DFT results

Within HISS, Cl-decorated O vacancy near the interface of amorphous SiO2 on amorphous InGaZnO4 (within non-crystalline InGaZnO4, 0.8 Å from interface no. 1) (remark: one site in one model; the glass itself may hold the carrier; the same calculation in HSE06 missed its lab check) is found to have a transition level above valence band of amorphous InGaZnO4 (+3/+2) of 0.49 eV and a transition level above valence band of amorphous InGaZnO4 (+2/+1) of 0.86 eV.